Calculated properties

YPtSn in Pnma, r2SCAN structure, axes b < a < c; LAK; product ρλ of resistivity and mean free path (constant mean free path, along a): 26.0 ×10⁻¹⁶ Ω m²; product ρλ of resistivity and mean free path (constant mean free path, along b): 12.4 ×10⁻¹⁶ Ω m²; product ρλ of resistivity and mean free path (constant mean free path, along c): 25.0 ×10⁻¹⁶ Ω m²; product ρλ of resistivity and mean free path (constant mean free path, from the conductivity's mean over directions): 18.9 ×10⁻¹⁶ Ω m²
Pd₃Bi₂S₂ in C2/m, monoclinic, crystal structure from r²SCAN, lattice constants ordered c < b < a; r2SCAN; product ρλ of resistivity and mean free path (constant mean free path, from the conductivity's mean over directions): 24.6 ×10⁻¹⁶ Ω m²
BaAu₂Sb₂ in P2₁/m, monoclinic, after r2SCAN structural relaxation, unit cell with b < a < c; r2SCAN (remark: without dispersion, so weakly bound layers or chains may lie too far apart); product ρλ of resistivity and mean free path (constant mean free path, from the conductivity's mean over directions): 23.6 ×10⁻¹⁶ Ω m²
CaCd₂ in P6₃/mmc, hexagonal, structure optimized with r2SCAN; r2SCAN + spin-orbit coupling; product ρλ of resistivity and mean free path (constant mean free path, along a): 18.7 ×10⁻¹⁶ Ω m²; product ρλ of resistivity and mean free path (constant mean free path, along c): 19.1 ×10⁻¹⁶ Ω m²; product ρλ of resistivity and mean free path (constant mean free path, from the conductivity's mean over directions): 18.8 ×10⁻¹⁶ Ω m²
LuB₁₂ in Fm3̄m, cubic, structure optimized with r2SCAN; HSE06; product ρλ of resistivity and mean free path (constant mean free path): 18.4 ×10⁻¹⁶ Ω m²
antifluorite Rh₂P; RPBE (remark: not checked against measurements); product ρλ of resistivity and mean free path (constant mean free path): 9.86 ×10⁻¹⁶ Ω m²
ScNi₂Si₂ in I4/mmm, tetragonal, structure optimized with r2SCAN; LAK; product ρλ of resistivity and mean free path (constant mean free path, along a): 11.2 ×10⁻¹⁶ Ω m²; product ρλ of resistivity and mean free path (constant mean free path, along c): 6.61 ×10⁻¹⁶ Ω m²; product ρλ of resistivity and mean free path (constant mean free path, from the conductivity's mean over directions): 9.11 ×10⁻¹⁶ Ω m²
LaCu4P3 in P4/nmm, r2SCAN structure; LAK; product ρλ of resistivity and mean free path (constant mean free path, along a): 31.3 ×10⁻¹⁶ Ω m²; product ρλ of resistivity and mean free path (constant mean free path, along c): 41.4 ×10⁻¹⁶ Ω m²; product ρλ of resistivity and mean free path (constant mean free path, from the conductivity's mean over directions): 34.1 ×10⁻¹⁶ Ω m²
A15 Mo₃Ge; r2SCAN + spin-orbit coupling (remark: not checked against measurements); product ρλ of resistivity and mean free path (constant mean free path): 9.55 ×10⁻¹⁶ Ω m²
ZrNi₂Al₅ in I4/mmm, tetragonal, structure optimized with r2SCAN; PBEsol; product ρλ of resistivity and mean free path (constant mean free path, along a): 13.3 ×10⁻¹⁶ Ω m²; product ρλ of resistivity and mean free path (constant mean free path, along c): 32.7 ×10⁻¹⁶ Ω m²; product ρλ of resistivity and mean free path (constant mean free path, from the conductivity's mean over directions): 16.6 ×10⁻¹⁶ Ω m²
ZrBe₂ in P6/mmm, hexagonal; HSE06 (remark: not checked against measurements; the lattice has imaginary phonons at 295 K in one or more functionals); product ρλ of resistivity and mean free path (constant mean free path, along a): 12.0 ×10⁻¹⁶ Ω m²; product ρλ of resistivity and mean free path (constant mean free path, along c): 7.12 ×10⁻¹⁶ Ω m²; product ρλ of resistivity and mean free path (constant mean free path, averaged over directions): 9.76 ×10⁻¹⁶ Ω m²
Pd₃TlH in Pm3̄m, cubic, structure optimized with r2SCAN; r2SCAN; product ρλ of resistivity and mean free path (constant mean free path): 48.7 ×10⁻¹⁶ Ω m²
Ca₂Au₂Pb in P4/mbm, tetragonal, structure optimized with r2SCAN; PBEsol; product ρλ of resistivity and mean free path (constant mean free path, along a): 19.1 ×10⁻¹⁶ Ω m²; product ρλ of resistivity and mean free path (constant mean free path, along c): 12.1 ×10⁻¹⁶ Ω m²; product ρλ of resistivity and mean free path (constant mean free path, from the conductivity's mean over directions): 16.0 ×10⁻¹⁶ Ω m²
Ir₃Sn₇ in Im3̄m, cubic, structure optimized with r2SCAN; HSE06 (remark: its Fermi surface is small, so slight doping could change this greatly); product ρλ of resistivity and mean free path (constant mean free path): 347 ×10⁻¹⁶ Ω m²
HfAg in P4/nmm, tetragonal, structure optimized with r2SCAN; LAK; product ρλ of resistivity and mean free path (constant mean free path, along a): 12.5 ×10⁻¹⁶ Ω m²; product ρλ of resistivity and mean free path (constant mean free path, along c): 22.0 ×10⁻¹⁶ Ω m²; product ρλ of resistivity and mean free path (constant mean free path, from the conductivity's mean over directions): 14.6 ×10⁻¹⁶ Ω m²
WC-type MoP; RPBE (remark: not checked against measurements); product ρλ of resistivity and mean free path (constant mean free path, along a): 12.9 ×10⁻¹⁶ Ω m²; product ρλ of resistivity and mean free path (constant mean free path, along c): 9.16 ×10⁻¹⁶ Ω m²; product ρλ of resistivity and mean free path (constant mean free path, averaged over directions): 11.3 ×10⁻¹⁶ Ω m²
Mo₃B₂ in P4/mbm, tetragonal; HSE06 (remark: not checked against measurements); product ρλ of resistivity and mean free path (constant mean free path, along a): 8.33 ×10⁻¹⁶ Ω m²; product ρλ of resistivity and mean free path (constant mean free path, along c): 10.1 ×10⁻¹⁶ Ω m²; product ρλ of resistivity and mean free path (constant mean free path, averaged over directions): 8.84 ×10⁻¹⁶ Ω m²
ScSn₂ in I4₁/amd, tetragonal, structure optimized with r2SCAN; LAK; product ρλ of resistivity and mean free path (constant mean free path, along a): 13.7 ×10⁻¹⁶ Ω m²; product ρλ of resistivity and mean free path (constant mean free path, along c): 33.8 ×10⁻¹⁶ Ω m²; product ρλ of resistivity and mean free path (constant mean free path, from the conductivity's mean over directions): 17.1 ×10⁻¹⁶ Ω m²
MgAg2Zn in Fm-3m, r2SCAN structure; r2SCAN; product ρλ of resistivity and mean free path (constant mean free path): 8.81 ×10⁻¹⁶ Ω m²
Cs₇O in P6̄m2, hexagonal, structure optimized with r2SCAN; LAK; product ρλ of resistivity and mean free path (constant mean free path, along a): 73.8 ×10⁻¹⁶ Ω m²; product ρλ of resistivity and mean free path (constant mean free path, along c): 72.6 ×10⁻¹⁶ Ω m²; product ρλ of resistivity and mean free path (constant mean free path, from the conductivity's mean over directions): 73.4 ×10⁻¹⁶ Ω m²
Cu2ZrIn in Fm-3m, r2SCAN structure; HSE06; product ρλ of resistivity and mean free path (constant mean free path): 13.3 ×10⁻¹⁶ Ω m²
CaAu₂Si₂ in I4/mmm, tetragonal, structure optimized with r2SCAN; PBEsol; product ρλ of resistivity and mean free path (constant mean free path, along a): 16.3 ×10⁻¹⁶ Ω m²; product ρλ of resistivity and mean free path (constant mean free path, along c): 12.6 ×10⁻¹⁶ Ω m²; product ρλ of resistivity and mean free path (constant mean free path, from the conductivity's mean over directions): 14.9 ×10⁻¹⁶ Ω m²
Pt₂CuAl in P4/mmm, tetragonal, structure optimized with r2SCAN; LAK; product ρλ of resistivity and mean free path (constant mean free path, along a): 23.6 ×10⁻¹⁶ Ω m²; product ρλ of resistivity and mean free path (constant mean free path, along c): 15.2 ×10⁻¹⁶ Ω m²; product ρλ of resistivity and mean free path (constant mean free path, from the conductivity's mean over directions): 19.9 ×10⁻¹⁶ Ω m²
TaB in Cmcm, orthorhombic; RPBE (remark: not checked against measurements); product ρλ of resistivity and mean free path (constant mean free path, along a): 19.3 ×10⁻¹⁶ Ω m²; product ρλ of resistivity and mean free path (constant mean free path, along b): 13.0 ×10⁻¹⁶ Ω m²; product ρλ of resistivity and mean free path (constant mean free path, along c): 13.0 ×10⁻¹⁶ Ω m²; product ρλ of resistivity and mean free path (constant mean free path, averaged over directions): 14.6 ×10⁻¹⁶ Ω m²